Computed values

CoCu (P63/mmc), (10-10) surface, 4.3 Å film by DFT (PBEsol) -> surface energy 2.06 J/m2
monoclinic indium aluminum nitride InAlN2 (Cm, no. 8) by DFT-LDA -> theoretical band gap 1.12 eV [experiment: Al0.5In0.5N (alloy, wurtzite, P63mc): optical gap 2.56 eV (film, sputtered on sapphire, degenerate n-type 10^20-10^21 cm-3, Burstein-Moss shifted)]
HgZn2SeTe2 (Imm2) by DFT (PBEsol) -> shear modulus (Hill average) 20.31 GPa, Young's modulus (Hill average) 53.78 GPa
monoclinic In2Sc3YP3N3 (C2/m, no. 12) by DFT-LDA -> volume 16.8 Å³/atom
tetragonal PbTa2SiGe4 (P-42m, no. 111) by DFT (PBE) -> formation energy 0.66 eV/atom
trigonal gallium arsenide GaAs (P3m1, no. 156), Cd(Ga) defect, 1 in every 18 substituted by PET-OMat-S (machine-learned potential) -> substitution energy 0.77 eV
rhombohedral HfNi3 intermetallic (R-3m, no. 166), (0001) face, film thickness 19.0 Å by r2SCAN meta-GGA -> theoretical band gap 0.00 eV
monoclinic yttrium gallium aluminum nitride Y2GaAlN4 (P2/m, no. 10), Pb(Ga) defect, 1 in every 4 substituted by DFT (PBE) -> theoretical widest gap near the Fermi level 1.207 eV, theoretical gap between filled and empty levels 0.000 eV
monoclinic tungsten chromium silicide WCrSi4 (C2/m, no. 12), neutral V(Cr) defect, 36 atoms per supercell, pure elements as reference by r2SCAN meta-GGA (remark: doubtful: it includes the strain energy of another functional's geometry) -> formation energy 3.15 eV
BiSbS2I2 (Pmn21), sheet, 1 layer by PBE+D4 (remark: doubtful: it includes the strain energy of another functional's geometry) -> formation energy -0.51 eV/atom
Y2TaNbO8 (P2) by DFT (PBE) -> theoretical widest gap near the Fermi level 3.590 eV, theoretical gap between filled and empty levels 3.590 eV
monoclinic Bi3SbSe3Te3 (Cm, no. 8), 2D form, 2 layers thick by r2SCAN+D3(BJ) (remark: doubtful) -> ionization potential 5.28 eV